Calculated properties

- LaNiP [P63/mmc]: r2SCAN reflectance (λ = 450 nm) 41 %, reflectance (λ = 550 nm) 42 %, reflectance (λ = 633 nm) 41 %, reflectance (λ = 650 nm) 39 %
- ScTh₂B₆C₃ [No. 191]: r2SCAN reflectance (λ = 450 nm) 34 %, reflectance (λ = 550 nm) 40 %, reflectance (λ = 633 nm) 41 %, reflectance (λ = 650 nm) 42 %
- GaZn₂Ca₂ [No. 71]: r2SCAN reflectance (λ = 450 nm) 59 %, reflectance (λ = 550 nm) 68 %, reflectance (λ = 633 nm) 66 %, reflectance (λ = 650 nm) 66 %
- SrAuIn6 [P4/mmm]: r2SCAN reflectance (λ = 450 nm) 68 %, reflectance (λ = 550 nm) 63 %, reflectance (λ = 633 nm) 64 %, reflectance (λ = 650 nm) 65 %
- WRu7 [P-6m2]: r2SCAN reflectance (λ = 450 nm) 67 %, reflectance (λ = 550 nm) 69 %, reflectance (λ = 633 nm) 68 %, reflectance (λ = 650 nm) 68 %
- Fe₄ScY [No. 216]: r2SCAN reflectance (λ = 450 nm) 51 %, reflectance (λ = 550 nm) 59 %, reflectance (λ = 633 nm) 61 %, reflectance (λ = 650 nm) 61 %
- FeNbTa [No. 107]: r2SCAN reflectance (λ = 450 nm) 59 %, reflectance (λ = 550 nm) 58 %, reflectance (λ = 633 nm) 62 %, reflectance (λ = 650 nm) 62 %
- AuYLa₂ [No. 44]: r2SCAN reflectance (λ = 450 nm) 60 %, reflectance (λ = 550 nm) 62 %, reflectance (λ = 633 nm) 60 %, reflectance (λ = 650 nm) 60 %
- AlZn₃ [No. 12]: r2SCAN reflectance (λ = 450 nm) 77 %, reflectance (λ = 550 nm) 74 %, reflectance (λ = 633 nm) 90 %, reflectance (λ = 650 nm) 91 %
- Sn₃Hf₅Ge [No. 193]: r2SCAN reflectance (λ = 450 nm) 46 %, reflectance (λ = 550 nm) 50 %, reflectance (λ = 633 nm) 51 %, reflectance (λ = 650 nm) 51 %
- ZnMgCa [No. 62]: r2SCAN reflectance (λ = 450 nm) 68 %, reflectance (λ = 550 nm) 79 %, reflectance (λ = 633 nm) 81 %, reflectance (λ = 650 nm) 81 %
- Sn₃In₃Au₄ [No. 8]: r2SCAN reflectance (λ = 450 nm) 74 %, reflectance (λ = 550 nm) 77 %, reflectance (λ = 633 nm) 79 %, reflectance (λ = 650 nm) 78 %
- CrMo₄Nb₃ [No. 123]: r2SCAN reflectance (λ = 450 nm) 58 %, reflectance (λ = 550 nm) 62 %, reflectance (λ = 633 nm) 64 %, reflectance (λ = 650 nm) 65 %
- SnCoFeHf [No. 216]: r2SCAN reflectance (λ = 450 nm) 45 %, reflectance (λ = 550 nm) 41 %, reflectance (λ = 633 nm) 42 %, reflectance (λ = 650 nm) 41 %
- Ir₂RhMo [No. 38]: r2SCAN reflectance (λ = 450 nm) 66 %, reflectance (λ = 550 nm) 64 %, reflectance (λ = 633 nm) 63 %, reflectance (λ = 650 nm) 62 %
- Ca3CuGe3 [C2/m]: r2SCAN reflectance (λ = 450 nm) 47 %, reflectance (λ = 550 nm) 45 %, reflectance (λ = 633 nm) 41 %, reflectance (λ = 650 nm) 40 %
- LaY2Pd [P4/mmm]: r2SCAN reflectance (λ = 450 nm) 58 %, reflectance (λ = 550 nm) 55 %, reflectance (λ = 633 nm) 61 %, reflectance (λ = 650 nm) 61 %
- Zn₆Au₂Cu₃ [No. 44]: r2SCAN reflectance (λ = 450 nm) 54 %, reflectance (λ = 550 nm) 67 %, reflectance (λ = 633 nm) 70 %, reflectance (λ = 650 nm) 71 %
- Ba2Au2P [C2/m]: r²SCAN+rVV10 reflectance (λ = 450 nm) 39 %, reflectance (λ = 550 nm) 37 %, reflectance (λ = 633 nm) 40 %, reflectance (λ = 650 nm) 40 %
- Pd₃RhCa₂As₄ [No. 115]: r2SCAN reflectance (λ = 450 nm) 31 %, reflectance (λ = 550 nm) 50 %, reflectance (λ = 633 nm) 63 %, reflectance (λ = 650 nm) 64 %
- Pd₆ZrMg [No. 123]: r2SCAN reflectance (λ = 450 nm) 65 %, reflectance (λ = 550 nm) 62 %, reflectance (λ = 633 nm) 57 %, reflectance (λ = 650 nm) 56 %
- SnZn₂Ag₅ [No. 71]: r2SCAN reflectance (λ = 450 nm) 75 %, reflectance (λ = 550 nm) 79 %, reflectance (λ = 633 nm) 80 %, reflectance (λ = 650 nm) 80 %
- InCdLa₂ [No. 225]: r2SCAN reflectance (λ = 450 nm) 56 %, reflectance (λ = 550 nm) 60 %, reflectance (λ = 633 nm) 56 %, reflectance (λ = 650 nm) 57 %
- CaPd6Cu6 [Immm]: r2SCAN reflectance (λ = 450 nm) 51 %, reflectance (λ = 550 nm) 55 %, reflectance (λ = 633 nm) 59 %, reflectance (λ = 650 nm) 60 %
- Zn₂Au₂MgCa [No. 164]: r2SCAN reflectance (λ = 450 nm) 39 %, reflectance (λ = 550 nm) 68 %, reflectance (λ = 633 nm) 70 %, reflectance (λ = 650 nm) 70 %
- CrMgB₄ [No. 119]: r2SCAN reflectance (λ = 450 nm) 40 %, reflectance (λ = 550 nm) 40 %, reflectance (λ = 633 nm) 42 %, reflectance (λ = 650 nm) 42 %
- ZnIr₂Co [No. 160]: r2SCAN reflectance (λ = 450 nm) 63 %, reflectance (λ = 550 nm) 65 %, reflectance (λ = 633 nm) 64 %, reflectance (λ = 650 nm) 65 %
- Zn₁₅Ni [No. 187]: r2SCAN reflectance (λ = 450 nm) 70 %, reflectance (λ = 550 nm) 72 %, reflectance (λ = 633 nm) 71 %, reflectance (λ = 650 nm) 71 %
- InZn₃Ir₂Ca₂ [No. 8]: r2SCAN reflectance (λ = 450 nm) 57 %, reflectance (λ = 550 nm) 61 %, reflectance (λ = 633 nm) 62 %, reflectance (λ = 650 nm) 62 %
- Ca₂As [No. 139]: r²SCAN+rVV10 reflectance (λ = 450 nm) 34 %, reflectance (λ = 550 nm) 27 %, reflectance (λ = 633 nm) 28 %, reflectance (λ = 650 nm) 29 %
- Au₃Mg₂Sc [No. 164]: r2SCAN reflectance (λ = 450 nm) 57 %, reflectance (λ = 550 nm) 64 %, reflectance (λ = 633 nm) 72 %, reflectance (λ = 650 nm) 74 %
- ZnAuRhMg [No. 47]: r2SCAN reflectance (λ = 450 nm) 47 %, reflectance (λ = 550 nm) 51 %, reflectance (λ = 633 nm) 54 %, reflectance (λ = 650 nm) 54 %